Task: estimate the PBEsol on rescaled r2SCAN geometries result for interstitial Br in TiAlN2 (I41/amd) (most stable site, Br taken from Br2 gas) (remark: not checked against measurements; the small cell strains the interstitial, raising its energy).
Answer: E_sol (no ZPE) 9.33 eV and ΔE_sol (with r2SCAN ZPE correction) 9.36 eV

Task: estimate the hybrid DFT (HSE06) result for interstitial W in MgZn7Se8 (F-43m) (an ordered alloy).
Answer: dNN(W–Se) at q = +3 2.69 angstrom, dNN(W–Zn) at q = +2 2.61 angstrom, dNN(W–Zn) at q = +1 2.59 angstrom and dNN(W–Zn) at q = 0 2.58 angstrom